crystal; case; theory; remark; imaginary frequency ν‡ with the rest of the glass network frozen [cm-1]; Ti–O distance (attacked atom to leaving atom) [angstrom]; Ti(attacked)–Cl(molecule) distance [angstrom]; distance between the attacking molecule's chlorine and the transferring hydrogen [angstrom]; O···H distance (leaving atom to transferred atom) [angstrom]
amorphous-phase TiO₂; reaction Ti-O + HCl → Ti-Cl + H-O of one molecule with one Ti-O bond, at one 1.92 Å bond picked for a low transition state, with the attacked Ti bonded to 5 O, and the leaving O to 3 Ti at angles of 101° and 131° to the bond, at the transition state; r²SCAN+rVV10; "a learned potential made the glass; the attacked bond doesn't fully break"; 177; 2.01; 3.13; 1.43; 1.40